Simulation summary

## c-BN, magnesium–silicon complex (Mg_B–Si_B), charge +1, spin 1/2, about Cs symmetry, nucleus: Si with 4 N at 1.65 to 1.69 Å, part of the defect, 4.29 Å from the atom with the most spin
HSE results
remark: the isotropic part lacks core polarization
eigenvalue of A(²⁹Si) closest to zero: 0.44 MHz
²⁹Si principal hyperfine coupling constant (intermediate in magnitude): 1.71 MHz
²⁹Si principal hyperfine coupling constant of largest magnitude: 1.73 MHz

## β-Si3N4 (P63/m), Mg on Si's site next to Ti on Si's site, charge -1, spin 1/2, about C1 symmetry, nucleus: Si with 4 N at 1.72 to 1.74 Å, 1.74 Å from the atom with the most spin, the higher in isotropic coupling's size of 2 such
HSE results
remark: the isotropic part lacks core polarization
eigenvalue of A(²⁹Si) closest to zero: 28.5 MHz
²⁹Si principal hyperfine coupling constant (intermediate in magnitude): 28.8 MHz
²⁹Si principal hyperfine coupling constant of largest magnitude: 29.4 MHz

## zircon-type HfSiO4, scandium-for-hafnium substitution (Sc_Hf), charge 0, spin 1/2, about C1 symmetry, nucleus: Si with 4 O at 1.59 to 1.67 Å, 1.67 Å from the atom with the most spin
HSE results
remark: a lower, rearranged state exists; the isotropic part lacks core polarization
eigenvalue of A(²⁹Si) closest to zero: 23.2 MHz
²⁹Si principal hyperfine coupling constant (intermediate in magnitude): 24.8 MHz
²⁹Si principal hyperfine coupling constant of largest magnitude: 25.9 MHz

## 4H-SiC (P63mc), vanadium (V, which isn't a vacancy) on Si's site next to a vacancy of Si, 4H polytype, charge -2, spin 1/2, on the hexagonal site of Si and the quasi-cubic site of Si, about C1 symmetry, nucleus: Si with 4 C at 1.83 to 1.91 Å, 1.83 Å from the atom with the most spin, the lower in isotropic coupling's size of 2 such
HSE results
remark: the ground state is unsure; the isotropic part lacks core polarization
eigenvalue of A(²⁹Si) closest to zero: 27.0 MHz
²⁹Si principal hyperfine coupling constant (intermediate in magnitude): 27.3 MHz
²⁹Si principal hyperfine coupling constant of largest magnitude: 28.8 MHz

## α-quartz SiO2 (P3221), N on O's site next to interstitial Na, charge +1, spin 1/2, about C1 symmetry, nucleus: Si with 3 O at 1.59 to 1.63 Å and 1 N at 1.72 Å, 1.72 Å from the atom with the most spin
HSE results
remark: the isotropic part lacks core polarization
eigenvalue of A(²⁹Si) closest to zero: 36.7 MHz
²⁹Si principal hyperfine coupling constant (intermediate in magnitude): 37.1 MHz
²⁹Si principal hyperfine coupling constant of largest magnitude: 38.4 MHz

## ZrSiO4 (I41/amd, tetragonal), phosphorus-for-silicon substitution (P_Si), charge -2, spin 1/2, about C1 symmetry, nucleus: Si with 4 O at 1.66 to 1.74 Å and 1 P at 2.45 Å, 2.45 Å from the atom with the most spin
HSE results
remark: this charge is never the stable one; the isotropic part lacks core polarization
eigenvalue of A(²⁹Si) closest to zero: -35.4 MHz
²⁹Si principal hyperfine coupling constant (intermediate in magnitude): -35.5 MHz
²⁹Si principal hyperfine coupling constant of largest magnitude: -49.2 MHz

## o-HfO2 (Pca21, orthorhombic), silicon–titanium complex (Si_Hf–Ti_Hf), charge +1, spin 1/2, about C1 symmetry, nucleus: Si with 6 O at 1.77 to 1.86 Å, part of the defect, 1.83 Å from the atom with the most spin
HSE results
remark: a lower, rearranged state exists; the electron may be partly the host's own; the isotropic part lacks core polarization
eigenvalue of A(²⁹Si) closest to zero: 26.6 MHz
²⁹Si principal hyperfine coupling constant (intermediate in magnitude): 27.3 MHz
²⁹Si principal hyperfine coupling constant of largest magnitude: 28.1 MHz

## zinc-blende Si0.5Ge0.5, phosphorus–phosphorus complex (P_Ge–P_Si), an ordered alloy, charge +1, spin 1/2, about C3v symmetry, nucleus: Si with 1 P at 2.30 Å and 3 Ge at 2.40 to 2.42 Å, 4.03 Å from the atom with the most spin, mean of 3 alike
HSE results
remark: the isotropic part lacks core polarization
eigenvalue of A(²⁹Si) closest to zero: 6.11 MHz
²⁹Si principal hyperfine coupling constant (intermediate in magnitude): 7.88 MHz
²⁹Si principal hyperfine coupling constant of largest magnitude: 8.59 MHz

## diamond cubic Si (Fd-3m), Au on Si's site next to Ga on Si's site, charge 0, spin 1, about C3v symmetry, nucleus: Si with 4 Si at 2.34 to 2.36 Å, 3.91 Å from the atom with the most spin, mean of 6 alike
HSE results
remark: the ground state is unsure; the isotropic part lacks core polarization
eigenvalue of A(²⁹Si) closest to zero: -1.90 MHz
²⁹Si principal hyperfine coupling constant (intermediate in magnitude): -2.13 MHz
²⁹Si principal hyperfine coupling constant of largest magnitude: -7.94 MHz

## ordered Hf0.5Zr0.5O2 (Pc, monoclinic), silicon–tungsten complex (Si_Hf–W_Hf), polar orthorhombic phase, Hf and Zr in alternate (001) planes, charge 0, spin 1, about C1 symmetry, nucleus: Si with 4 O at 1.65 to 1.70 Å, part of the defect, 4.15 Å from the atom with the most spin
HSE results
remark: the isotropic part lacks core polarization
eigenvalue of A(²⁹Si) closest to zero: -0.17 MHz
²⁹Si principal hyperfine coupling constant (intermediate in magnitude): -0.22 MHz
²⁹Si principal hyperfine coupling constant of largest magnitude: -0.96 MHz

## theta-Al2O3, silicon-for-aluminum substitution (Si_Al), charge 0, spin 1/2, on the Al site with 4 O at a mean 1.77 Å, about C1 symmetry, nucleus: Si with 4 O at 1.69 to 1.75 Å, part of the defect and with the most spin
HSE results
remark: this charge is never the stable one; the isotropic part lacks core polarization
eigenvalue of A(²⁹Si) closest to zero: -596 MHz
²⁹Si principal hyperfine coupling constant (intermediate in magnitude): -596 MHz
²⁹Si principal hyperfine coupling constant of largest magnitude: -703 MHz

## sinoite (Si2N2O), carbon–carbon complex (C_N–C_N), charge 0, spin 1, about C1 symmetry, nucleus: Si with 1 O at 1.63 Å, 2 N at 1.72 to 1.73 Å and 1 C at 1.81 Å, 1.81 Å from the atom with the most spin
HSE results
remark: the isotropic part lacks core polarization
eigenvalue of A(²⁹Si) closest to zero: 16.0 MHz
²⁹Si principal hyperfine coupling constant (intermediate in magnitude): 16.9 MHz
²⁹Si principal hyperfine coupling constant of largest magnitude: 18.3 MHz

## cubic diamond (C), nitrogen–silicon complex (N_C–Si_C), charge 0, spin 1/2, about Cs symmetry, nucleus: Si with 1 N at 1.65 Å and 3 C at 1.73 to 1.74 Å, part of the defect, 2.7 Å from the atom with the most spin
HSE results
remark: the isotropic part lacks core polarization
eigenvalue of A(²⁹Si) closest to zero: -0.11 MHz
²⁹Si principal hyperfine coupling constant (intermediate in magnitude): 1.63 MHz
²⁹Si principal hyperfine coupling constant of largest magnitude: 1.69 MHz